Within DD-r²SCAN, a gold-for-zinc substitution in zinc selenide (total magnetic moment 1 μB for q = 0 and 0 μB for q = -1) (remark: from an extrapolated curve; such barriers missed their lab check, and real ones can be far lower) is found to have a classical hole capture barrier at charge -1 from the configuration coordinate diagram of 0.62 eV.